With GGA-PBEsol, we obtain for alpha-TeO2 (remark: doubtful) an avg. NN distance rNN of 1.918 angstrom and a minimum first-shell distance around O of 1.918 angstrom.
Calculations on α-ZrSi (space group Pnma) (at the lattice parameters of ZrGe) with GGA-PBEsol yield an avg. NN distance rNN of 2.648 angstrom and a mean distance d_avg of the 9 nearest atoms from the Si site of 2.752 angstrom.
Calculations on ordered AlP0.25As0.75 (space group Cm) (at the lattice parameters of Ga4PAs3) with GGA-PBE yield an avg. NN distance rNN of 2.439 angstrom and a mean distance d_avg of the 4 nearest atoms from the Al site of 2.463 angstrom.
With r2SCAN+D3(BJ), we obtain for the chromium oxide CrO3 (space group Ama2) (remark: doubtful) an avg. NN distance rNN of 1.627 angstrom and a minimum first-shell distance around Cr of 1.584 angstrom.
Calculations on an atomically thin sheet of C1 Nb2 S2 (+1% uniaxial strain along the shortest lattice vector) with DFT-LDA yield an avg. NN distance rNN of 2.309 angstrom, a vertical height h between the lowest and highest atoms of 5.603 angstrom, a minimum first-shell distance around S of 2.473 angstrom, a distance from sulfur to the furthest atom in its first coordination sphere of 2.477 angstrom and an in-plane transverse strain of -0.231 %.
With GGA-PBE, we obtain for beta-quartz GeO2 (space group P6222) (remark: doubtful) an avg. NN distance rNN of 1.750 angstrom and a mean distance d_avg of the 4 nearest atoms from the Ge site of 1.750 angstrom.
With DFT-LDA, we obtain for the barium iron sulfide BaFe2S4 (space group I4/m) (-1.5% axial strain along [001] at fixed cross-section) an avg. NN distance rNN of 2.242 angstrom, a minimum first-shell distance around Fe of 2.084 angstrom and a distance from iron to the furthest atom in its first coordination sphere of 2.084 angstrom.
With PBE+D3(BJ), we obtain for an atomically thin sheet of ordered SnS0.5Se1.5 an avg. NN distance rNN of 2.661 angstrom, a vertical height h between the lowest and highest atoms of 9.100 angstrom, an a of 3.787 angstrom, a b of 6.552 angstrom and a mean distance d_avg of the 6 nearest atoms from the Sn site of 2.690 angstrom.